{"formula": "amorphous HfO2 with 6.7 OH per nm²", "case": "reaction HfCl4 → HfCl3* + Cl* at a full inhibitor layer of 3-hexyne (bound by hexyne + H* → C6H11*; 2.5 per nm²), 1.19 nm² cell, gas at 10 Pa", "xc": "transition-state theory on optB88-vdW//r2SCAN+rVV10", "remark": "not checked against measurements; a lower path may exist; from a constrained structure, not a true saddle; includes a rearrangement of the surface; one patch of a glass that a learned potential made; the product can fall back, so it assumes a further step that takes 1 s; the top may be a constrained point on the way into the layer; with estimated vibrations", "log10(net TOF / s⁻¹) at 150 °C, without competing reactions": -5.0, "log10(net TOF / s⁻¹) at 250 °C, without competing reactions": -3.5, "log10(net TOF / s⁻¹) at 350 °C, without competing reactions": -4.9}